Calculated properties

ilmenite-type zinc metasilicate | r2SCAN | average frequency weighted by the Zn partial VDOS 184 cm-1 | average frequency weighted by the Si partial VDOS 508 cm-1 | average frequency weighted by the O partial VDOS 542 cm-1